Simulation summary

At the r²SCAN level, palladosilicide (dipalladium silicide) shows a mass density of 9.45 g cm⁻³, an E_hull (compound itself excluded from the hull) of -102 meV atom⁻¹, an atomisation energy per atom of 4.97 eV/atom and an electronic density of states at the Fermi level N(EF) of 0.19 per eV per atom. Measurements on Pd2Si (P-62m) find a density of 9.59 g/cm³.

At the r²SCAN level, NaSrCu2F7 (C2/c) shows a mass density of 4.28 g cm⁻³, an E_hull (compound itself excluded from the hull) of 43 meV atom⁻¹ and an atomisation energy per atom of 4.20 eV/atom.

According to r²SCAN+rVV10, Eu2AtF3 (P-3m1) has a ΔEf of -3.50 eV/atom.

According to r²SCAN+rVV10, Bi2ZnTe4 (P3m1) has a mass density of 7.10 g cm⁻³ and an atomisation energy per atom of 2.69 eV/atom.

According to r²SCAN+U, Sr2FeSbO6 (P2_1/m) has a volume of 12.5 A^3/atom.

At the PBE level, Y2Al3Si2 (C2/m) shows a mass density of 3.89 g cm⁻³, an E_hull (compound itself excluded from the hull) of -11 meV atom⁻¹, an atomisation energy per atom of 4.53 eV/atom and an electronic density of states at the Fermi level N(EF) of 0.29 per eV per atom.

At the HSE06 level, Hf2N2S (P-3m1) shows a volume of 14.2 A^3/atom.

At the r²SCAN+U level, ferric fluoride (FeF3) (Immm) shows a ΔEf of -2.27 eV/atom. In experiments on FeF3 (trigonal, R-3c), the formation enthalpy is -1042 kJ/mol.

According to r²SCAN, Mg6RuO8 (Fm-3m) has a volume of 10.0 A^3/atom.

According to PBE, LiTmAu2 (Fm-3m) (remark: 4f moments left out) has a total magnetic moment per atom of 0.00 Bohr magnetons per atom.

According to r²SCAN, VCoPt (Imm2) (nonmagnetic calculation) has a volume of 12.7 A^3/atom.

According to r²SCAN, TiNiAl (P4_122) has a ΔEf of -0.55 eV/atom.